First-principles data

| formula | case | theory | remark | initial-state contribution to the In 1s binding energy shift from the average over In atoms in the defect-free film [eV] | defect-induced initial-state shift in the In 1s binding energy of the same atom [eV] |
|---|---|---|---|---|---|
| amorphous In-Ga-Zn oxide (In:Ga:Zn = 2:1:3) | In atom (bonded to 5 O; 3.42 Å from the defect) at an O vacancy holding one H (charge -1; as H on metal; the missing O was bonded to 1 In, 1 Ga and 2 Zn; nearest metals In at 1.9 Å, Ga at 1.9 Å, Zn at 2.4 Å, Zn at 2.4 Å and Zn at 3.4 Å) | r2SCAN | not checked against measurements; a learned potential made the glass; it may ionize in a larger cell; metals trap two of the electrons, and in HSE06 such forms are almost never as stable as charge +1; without the cell's charged background, about 0.2 eV higher per unit of positive charge; with the core hole its sign may differ | -0.05 | -0.07 |
| amorphous In-Ga-Zn oxide (In:Ga:Zn = 5:1:6) | In atom (bonded to 6 O; 3.77 Å from the defect) at interstitial H (charge -1; as H on metal; nearest metals Zn at 1.7 Å, Zn at 1.8 Å, In at 2.6 Å, In at 2.9 Å and Ga at 3.0 Å) | r2SCAN | not checked against measurements; a learned potential made the glass; usually not the lowest form at this charge; without the cell's charged background, about 0.2 eV higher per unit of positive charge; with the core hole its sign may differ | 0.38 | 0.29 |
| a-InGaZnO4 model prepared by cooling at 270 K/ps | In atom (bonded to 6 O; 3.76 Å from the defect) (the lower in shift of 2 such) at an O vacancy holding one H (charge +1; as H on metal; the missing O was bonded to 1 In and 3 Zn; nearest metals Zn at 1.9 Å, Zn at 2.3 Å, In at 2.6 Å, Zn at 2.9 Å and Ga at 3.2 Å) | r2SCAN | not checked against measurements; a learned potential made the glass; includes a lasting rearrangement of the glass; without the cell's charged background, about 0.2 eV higher per unit of positive charge; with the core hole its sign may differ | -0.92 | -0.25 |
| amorphous oxide of In and Ga in the atomic ratio 1:5 | In atom (bonded to 5 O; to 6 O without the defect; 3.16 Å from the defect) at an O vacancy holding two H (charge +2; as one H on metal and a hydroxyl; the missing O was bonded to 1 In and 3 Ga; nearest metals Ga at 1.9 Å, Ga at 2.2 Å, Ga at 2.3 Å, In at 2.5 Å and Ga at 3.6 Å) | r2SCAN | not checked against measurements; a learned potential made the glass; without the cell's charged background, about 0.2 eV higher per unit of positive charge; with the core hole its sign may differ | -0.03 | 0.41 |
| amorphous oxide of In and Zn in the atomic ratio 1:1 | In atom (bonded to 5 O and 1 H; to 5 O without the defect; 2.09 Å from the defect) at interstitial H (charge -1; as H on metal; nearest metals Zn at 1.6 Å, In at 2.1 Å, In at 2.3 Å, Zn at 2.6 Å and Zn at 3.1 Å) | r2SCAN | not checked against measurements; a learned potential made the glass; usually not the lowest form at this charge; includes a lasting rearrangement of the glass; without the cell's charged background, about 0.2 eV higher per unit of positive charge; with the core hole its sign may differ | 0.58 | 0.43 |
| amorphous oxide of In and Ga in the atomic ratio 1:1 | In atom (bonded to 7 O; 3.23 Å from the defect) at interstitial H (charge +1; as a hydroxyl; nearest metals Ga at 2.3 Å, Ga at 2.3 Å, Ga at 2.5 Å, Ga at 2.9 Å and In at 3.2 Å) | r2SCAN | not checked against measurements; a learned potential made the glass; without the cell's charged background, about 0.2 eV higher per unit of positive charge; with the core hole its sign may differ | 0.08 | 0.27 |
| amorphous oxide of In and Zn in the atomic ratio 2:1 | In atom (bonded to 6 O; 2.19 Å from the defect) at an O vacancy (charge +2; the missing O was bonded to 3 In; nearest metals In at 2.2 Å, In at 2.4 Å, In at 2.6 Å, In at 3.2 Å and Zn at 3.3 Å) | r2SCAN | not checked against measurements; a learned potential made the glass; without the cell's charged background, about 0.2 eV higher per unit of positive charge; with the core hole its sign may differ | 0.09 | 0.26 |
| amorphous oxide of In and Ga in the atomic ratio 3:1 | In atom (bonded to 6 O; 2.56 Å from the defect) at interstitial H (charge +1; as a hydroxyl; nearest metals In at 2.6 Å, In at 2.7 Å, In at 2.8 Å, Ga at 2.9 Å and In at 3.5 Å) | r2SCAN | not checked against measurements; a learned potential made the glass; without the cell's charged background, about 0.2 eV higher per unit of positive charge; with the core hole its sign may differ | -0.26 | 0.22 |
| amorphous indium gallium zinc oxide with an atomic ratio of In:Ga:Zn = 4:2:3 | In atom (bonded to 6 O; to 5 O without the defect; 3.93 Å from the defect) at an O vacancy holding one H (charge -1; as H on metal; the missing O was bonded to 1 In, 1 Ga and 1 Zn; nearest metals Zn at 1.8 Å, In at 1.8 Å, In at 2.8 Å, In at 2.9 Å and Ga at 3.1 Å) | r2SCAN | not checked against measurements; a learned potential made the glass; metals trap two of the electrons, and in HSE06 such forms are almost never as stable as charge +1; without the cell's charged background, about 0.2 eV higher per unit of positive charge; with the core hole its sign may differ | -0.55 | -0.53 |
| glassy In2O3 | In atom (neighbours O at 2.09, 2.12, 2.20 and 2.20 Å; H at 1.73 Å; nearest metal In at 3.07 Å; 1.73 Å from the defect) at interstitial H (charge -1; as H on metal; nearest metals In at 1.7 Å, In at 2.0 Å, In at 3.0 Å, In at 3.1 Å and In at 3.1 Å) | r2SCAN | not checked against measurements; a learned potential made the glass; usually not the lowest form at this charge; includes a lasting rearrangement of the glass; without the cell's charged background, about 0.2 eV higher per unit of positive charge; with the core hole its sign may differ | 0.32 | 0.02 |
| amorphous indium gallium zinc oxide with an atomic ratio of In:Ga:Zn = 4:1:1 | In atom (bonded to 5 O; 3.81 Å from the defect) at interstitial H (charge -1; as H on metal; nearest metals Zn at 1.7 Å, In at 2.1 Å, Ga at 2.2 Å, In at 3.2 Å and In at 3.7 Å) | r2SCAN | not checked against measurements; a learned potential made the glass; usually not the lowest form at this charge; includes a lasting rearrangement of the glass; without the cell's charged background, about 0.2 eV higher per unit of positive charge; with the core hole its sign may differ | 0.15 | 0.26 |
| amorphous In-Ga-Zn oxide (In:Ga:Zn = 2:1:1) | In atom (bonded to 5 O; to 4 O without the defect; 3.26 Å from the defect) at an O vacancy holding one H (charge -1; as H on metal; the missing O was bonded to 3 In and 1 Zn; nearest metals In at 2.0 Å, In at 2.1 Å, Zn at 2.3 Å, In at 2.5 Å and Zn at 3.3 Å) | r2SCAN | not checked against measurements; a learned potential made the glass; it may ionize in a larger cell; metals trap two of the electrons, and in HSE06 such forms are almost never as stable as charge +1; includes a lasting rearrangement of the glass; without the cell's charged background, about 0.2 eV higher per unit of positive charge; with the core hole its sign may differ | -0.31 | -0.22 |
| amorphous In-Ga-Zn oxide (In:Ga:Zn = 10:1:1) | In atom (bonded to 5 O; 3.24 Å from the defect) at an O vacancy holding two H (charge +2; as one H on metal and a hydroxyl; the missing O was bonded to 4 In; nearest metals In at 2.1 Å, In at 2.2 Å, In at 2.3 Å, In at 2.3 Å and In at 3.4 Å) | r2SCAN | not checked against measurements; a learned potential made the glass; without the cell's charged background, about 0.2 eV higher per unit of positive charge; with the core hole its sign may differ | 0.37 | 0.06 |
| amorphous In-Ga-Zn oxide (In:Ga:Zn = 2:1:2) | In atom (bonded to 5 O; 3.70 Å from the defect) at interstitial H (charge +1; as a hydroxyl; nearest metals Ga at 2.3 Å, Ga at 2.5 Å, Zn at 2.7 Å, Ga at 3.3 Å and In at 3.3 Å) | r2SCAN | not checked against measurements; a learned potential made the glass; includes a lasting rearrangement of the glass; without the cell's charged background, about 0.2 eV higher per unit of positive charge; with the core hole its sign may differ | 0.05 | 0.01 |
| amorphous oxide of In and Ga in the atomic ratio 1:2 | In atom (neighbours O at 2.11, 2.15, 2.20, 2.31 and 2.63 Å; H at 1.75 Å; nearest metal Ga at 3.10 Å; 1.75 Å from the defect) at interstitial H (charge -1; as H on metal; nearest metals In at 1.8 Å, In at 2.0 Å, Ga at 2.8 Å, In at 3.0 Å and In at 3.6 Å) | r2SCAN | not checked against measurements; a learned potential made the glass; usually not the lowest form at this charge; includes a lasting rearrangement of the glass; without the cell's charged background, about 0.2 eV higher per unit of positive charge; with the core hole its sign may differ | 0.18 | -0.19 |
| amorphous indium gallium zinc oxide with an atomic ratio of In:Ga:Zn = 3:1:2 | In atom (with a share of the trapped electrons; neighbours O at 2.11, 2.19, 2.27 and 2.34 Å; nearest metal Zn at 2.88 Å; 1.99 Å from the defect) at an O vacancy (charge 0; the missing O was bonded to 2 In and 2 Zn; nearest metals Zn at 1.7 Å, In at 2.0 Å, Zn at 2.3 Å, In at 2.5 Å and In at 3.2 Å) | r2SCAN | not checked against measurements; a learned potential made the glass; it may ionize in a larger cell; with the core hole its sign may differ | 0.27 | 0.26 |